DFT results

Compound  Space group  System  Theory  Remark  Result  measured
GaAl4N2P3  #119  -  SG4  -  V/N 16 Å^3/atom  -
CdSrBiAsO6  #146  -  DFT-PBEsol  -  Hill shear modulus 57.50 GPa; VRH Young's modulus 151.5 GPa; c11 242.1 GPa; c12 107.6 GPa; c13 87.44 GPa  -
Mg2HgCd3S3Te3  P31m  -  DFT (LDA)  -  V/N 28 Å^3/atom  -
CsLiMnTe2  #119  +0.8% biaxial strain in the (001) plane  SevenNet-0 (machine-learned potential)  not the ground state  lowest optical-branch frequency at the BZ center (negative for an imaginary mode) 32.72 cm⁻¹  -
B3N2P  I-4m2  -0.75% biaxial strain in the (110) plane  PET-MAD-S 1.6 (machine-learned potential)  -  E_strain 1.753 meV/atom; mean in-plane stress (negative in compression) -4.922 GPa  -
Ca2Y4SO7  #160  -  DFT (r2SCAN)  -  mass per unit volume 4.109 g/cm³; average nearest-neighbor distance 2.298 Å; unit cell dimension a 6.919 Å; unit cell dimension c 16.96 Å; average Y-site bond length (first coordination sphere) 2.293 Å  -
GeSi3  Pmma  +1% uniaxial strain along [100]  DFT (r2SCAN)  -  E_strain 1.014 meV/atom; uniaxial tensile stress (negative in compression) 1.636 GPa  -
TiPtZn  #63  -  hybrid DFT (HSE06)  -  bulk modulus B 173 GPa  -
BaAg2Si2  #139  -  DFT (LDA)  without LO-TO splitting  highest-frequency Γ mode without LO–TO splitting 359 cm⁻¹  -
CsBrI2  R-3m  -  DFT (LDA)  -  electron band mass 0.64 m_e  -
CaCdOTe  #186  -  DFT (r2SCAN)  -  mass per unit volume 5.170 g/cm³; average nearest-neighbor distance 2.367 Å; unit cell dimension a 4.112 Å; unit cell dimension c 12.99 Å; mean Te-site bond distance (CN = 3) 2.779 Å  -
R-Nb2O5  #12  -2% uniaxial strain along [010]  evGW@r2SCAN  -  computed band gap 4.6 eV  Nb2O5 (phase not stated): band gap = 3.4 eV (n-type)